Simulation summary

substitutional indium on an tantalum site in a-TaC, averaged over sites; DFT-r2SCAN (remark: not checked against measurements; a learned potential made the glass; some hops differ from the host atom's; only 1 site gave a value; sites were chosen for an easy hop of the host's atom); ΔQ relative to Ta self-diffusion (ΔE_m − E_b, vacancy mechanism, E_b > 0 for attraction): -0.51 eV
Nb on Ta's site in amorphous Ni50Ta50, mean over sites; DFT-r2SCAN (remark: this method missed its lab check; a learned potential made the glass; only 1 site gave a value; sites were chosen for an easy hop of the host's atom); ΔQ relative to Ta self-diffusion (ΔE_m − E_b, vacancy mechanism, E_b > 0 for attraction): -0.11 eV